1. Gd-substituted Pbca Hf0.5Zr0.5O2 (antipolar orthorhombic), Gd/(all cations) = 12.5%, compensating O vacancy site fraction = 3.12%, epitaxially strained to the (111) plane of the polar phase at 0% biaxial strain, in its own lowest-energy orientation, single Hf14Zr14Gd4O62 SQS: r2SCAN+rVV10 (remark: not checked against measurements) shortest edge of the pseudocubic cell 5.074 Å, middle edge of the pseudocubic cell 5.142 Å, longest edge of the pseudocubic cell 5.248 Å
2. bare rutile SnO2(110), ordered monolayer of the thiol C6H5F9S (R-SH → RS* + H*, R = 1H,1H,2H,2H-perfluorohexyl, H* on a surface anion): r2SCAN+rVV10 on rev-vdW-DF2 geometries (remark: not checked against measurements; sensitive to the slab's thickness; a small difference, which magnifies errors) reaction energy per added molecule (on going from 1.86 to 2.33 per nm², negative if favourable) -2.6 eV, reaction energy per added molecule (on going from 2.33 to 3.11 per nm², negative if favourable) -2.3 eV
3. reaction CoCp(CO)2(g) + 1/2 CH3CH(CH3)OH(g) → Co(s) + CpH(g) + 1/2 CH3C(CH3)O(g) + 2 CO(g): ωB97M-V with measured sublimation enthalpies (remark: this method missed its lab check) reaction enthalpy at 298 K 0.17 eV
4. aluminum nitride (AlN), Al-site Tc (Tc_Al), charge +2, spin 1, about C3v symmetry, nucleus: N with 1 Tc at 1.94 Å and 3 Al at 1.96 Å, 1.94 Å from the atom with the most spin: r2SCAN on HSE06 geometries (remark: in a test radical the isotropic part was over 25% off the all-electron value) isotropic ¹⁴N hyperfine coupling a 1.80 MHz, axial ¹⁴N hyperfine coupling b (A∥ = a + 2b) -1.74 MHz
5. c-indium(III) oxide, Al–Ga complex (Al_In–Ga_In), charge +1, spin 1/2, on the In site with 6 O at a mean 2.18 Å and the In site with 6 O at a mean 2.19 Å, about C1 symmetry, nucleus: Ga with 5 O at 1.91 to 2.06 Å, part of the defect, 2.71 Å from the atom with the most spin: DD-PBE0 on HSE06 geometries (remark: the sign means little, as η is near 1) quadrupole coupling eQVzz/h of ⁶⁹Ga -15.2 MHz
6. monoclinic HfO2 (P21/c), La on Hf's site next to Si on Hf's site, charge 0, spin 1/2, about C1 symmetry, nucleus: La with 7 O at 2.22 to 2.60 Å, part of the defect, 4.41 Å from the atom with the most spin: DFT-HSE06 (remark: a lower, rearranged state exists; the isotropic part lacks core polarization) principal ¹³⁹La hyperfine value (smallest in size) 26.0 MHz, principal ¹³⁹La hyperfine value (middle in size) 26.4 MHz, principal ¹³⁹La hyperfine value (largest in size) 55.1 MHz
7. HfZrO4 (Pc), Ga on Hf's site next to N on O's site, polar orthorhombic phase, Hf and Zr in alternate (001) planes, charge -1, spin 1/2, on the O site with 2 Hf and 1 Zr at a mean 2.11 Å, about C1 symmetry, nucleus: O with 1 Hf at 2.00 Å, 1 Ga at 2.10 Å and 1 Zr at 2.11 Å, 2.7 Å from the atom with the most spin: DFT-HSE06 (remark: this charge is never the stable one) principal ¹⁷O hyperfine value (smallest in size) -1.93 MHz, principal ¹⁷O hyperfine value (middle in size) -2.19 MHz, principal ¹⁷O hyperfine value (largest in size) -12.8 MHz, core-polarization part of the isotropic ¹⁷O hyperfine coupling 2.59 MHz
8. Cu(111) (clean surface), N atom (bonded to 2 H and Si, and to Cu of the surface) of intact adsorbed SiMe3(NH2), adsorbed at a surface density of 1.14 × 10¹⁴ per cm²: r2SCAN on r2SCAN+rVV10 geometries Bader charge of N (ground state) -1.54 e, Bader charge of N (with the core hole, counting its charge) -1.47 e, adsorbate's gain of Bader electrons with the core hole (which overstates the charge transfer) 0.44
9. (101) surface of α-cristobalite SiO2 with 4.9 Q³ silanols/nm², band of the torsion of OH bonded to Si (one mode per cell) at the reacting site after the step O-H* + SiPh(OMe)3 → O-SiPh(OMe)2* + MeOH, simulation cell of 1.6 nm²: r2SCAN+rVV10 (remark: not checked against measurements; the product may have lower forms) infrared intensity (per cell, field normal to the surface) 0.8 km/mol
10. bare rutile GeO2(110), etch step *GeF + HF(g) → *GeF-F + H (on 1 O) (HF splitting its H-F bond; once the site has reacted with 1 HF), 1.07 nm² cell: r2SCAN+rVV10 (remark: other bonds change too; sensitive to the slab's thickness) zero-point correction to the activation barrier (from the adsorbed state) -0.04 eV, zero-point correction to the transition-state energy (relative to the separated reactants) 0.05 eV, zero-point correction to the reaction energy (from the separated reactants to the product) 0.10 eV
11. isolated Y adatom on Ag(111): RPBE (remark: the same calculation in r2SCAN+rVV10 missed its lab check on metal adatoms) adsorption energy from the free atom (negative if bound) -2.412 eV
12. vapor-phase ligand metathesis of CuI with SiH2Cl2 giving CuH and SiHCl2I: PW6B95-D3(BJ)//ωB97X-D3(BJ) (remark: not checked against measurements) reaction enthalpy at 298 K 88.8 kJ/mol